Task: estimate the B3LYP-D4/C-PCM result for the transition state in the aqueous oxidation of the Ge-H bond of GeH2(SiH3)-H (a cluster model of SiGe) by H2O2 with F⁻ (3 further explicit waters, etchant at 1 mol/L, its parts already together, one-step oxidation; at this point: Ge-O forms, H-O forms, Ge-H breaks, O-O breaks and H transfer).
Answer: Ge–H(leaving group) distance 1.670 angstrom, absolute value of the imaginary frequency 832 cm-1, internuclear distance of the nascent Ge–O bond 2.902 angstrom and angle between the forming bond and the leaving-group bond 11 °